First-principles data

W(NtBu)2(NMe2)2 adsorbed on bare β-Si3N4(0001), non-dissociative adsorption, θ = 0.67 nm⁻²; r2SCAN+rVV10 (remark: partly dissociated, with a bond stretched by over 18%; the surface is metastable, as it has a lower form); shortest interfacial W-N bond, adsorbate W to substrate N 2.34 angstrom; shortest interfacial N-Si bond, adsorbate N to substrate Si 1.73 angstrom; largest change in tungsten-nitrogen bond length on adsorption 0.440 angstrom; largest change in carbon-nitrogen bond length on adsorption 0.065 angstrom; largest Δr(C–C) upon adsorption 0.036 angstrom